Computed values

compound, space group, theory, cell volume per atom [Å³ per atom]
Mg2Sn4Se5Te, P3m1, LDA, 25.0
Y2MoWO8, C2, HSE03, 12.1